Calculated properties

Within r2SCAN+rVV10, a free-standing (011) film of 8 cation layers cut from polar orthorhombic (Pca21) Hf0.5Zr0.5O2 (polar axis c, Hf and Zr in alternate planes, bare, faces named by its polarization as cut) (remark: not checked against measurements; the film left that phase as it relaxed, and what it became depends on the search) is found to have an interplanar spacing of cation planes 1 and 2, indexed from the surface the polarization points toward of 1.130 Å, an interplanar spacing of cation planes 2 and 3, indexed from the surface the polarization points toward of 2.506 Å, an interplanar spacing of cation planes 3 and 4, indexed from the surface the polarization points toward of 1.271 Å, an interplanar spacing of cation planes 4 and 5, indexed from the surface the polarization points toward of 2.413 Å, an interplanar spacing of cation planes 5 and 6, indexed from the surface the polarization points toward of 1.271 Å and an interplanar spacing of cation planes 6 and 7, indexed from the surface the polarization points toward of 2.505 Å. the reaction CH3C(CH2)CH3* → CH3C(CH2)CH2* + H* on N-terminated ε-TaN(10-11) was studied in harmonic transition-state theory on rev-vdW-DF2 (remark: this method missed its lab check on barriers), where its log10(kf/s⁻¹) at 200 °C equals 7.7, its log10(kf/s⁻¹) at 300 °C equals 8.6, its log10(kf/s⁻¹) at 400 °C equals 9.3, its base-10 logarithm of the per-site reverse rate constant in s⁻¹ at 300 °C and unit coverages equals 2.7 and its log10 of the reactive uptake coefficient per gas-surface collision at T = 300 °C equals 0.0. YB6 [Pm-3m] (r2SCAN structure) was studied in PBEsol + Boltzmann transport with a constant mean free path (remark: the same calculation in r2SCAN missed its lab check), where its ordinary low-field Hall coefficient RH at 295 K (negative for electrons) equals -2.00 ×10⁻¹⁰ m³/C. Within PBE0-D3(BJ)//ωB97X-D3(BJ), the gas-phase dissociative electron attachment e⁻ + CoCl2(SMe2) → CoCl2⁻ + Me2S (remark: not checked against measurements) is found to have a thermodynamic threshold energy at 0 K of -1.36 eV.